Simulation summary

- ZrHf<sub>2</sub>S<sub>4</sub>Se<sub>2</sub> (Cm): HSE06+D3 (remark: doubtful) CBM effective mass 0.57 m0
- BaLaNO (Pca21): GGA-PBEsol CBM effective mass 0.41 m0
- Ag3PTe2S2 (Pc): PBEsol+D3 CBM effective mass 0.18 m0
- Zn<sub>5</sub>SeTe<sub>4</sub> (I-4m2): r2SCAN+SOC CBM effective mass 0.11 m0
- Al<sub>2</sub>CuPSe<sub>2</sub> (F222): HSE (remark: doubtful: the result may have an error that comes from the set-up or the analysis) CBM effective mass 0.38 m0
- Ge<sub>4</sub>Zn<sub>2</sub>O<sub>4</sub>Br<sub>3</sub>Cl (P1): r2SCAN+rVV10 CBM effective mass 0.50 m0
- YSc2N3 (Cmcm): r²SCAN CBM effective mass 0.40 m0
- CaKSbI<sub>6</sub> (P312): GGA-PBEsol CBM effective mass 0.94 m0
- ZrTeHI (R3m): r2SCAN+D3(BJ) CBM effective mass 0.66 m0
- Ti<sub>3</sub>ZrSi<sub>4</sub>O<sub>16</sub> (C2): GGA-PBEsol (remark: doubtful: it relaxed to a cell whose proportions differ from the given one's by over 8%) CBM effective mass 4.25 m0
- strontium orthosilicate (I4/mmm): GGA-PBEsol CBM effective mass 0.53 m0
- SbAs<sub>3</sub>N<sub>4</sub>O<sub>4</sub> (P1): HSE CBM effective mass 0.51 m0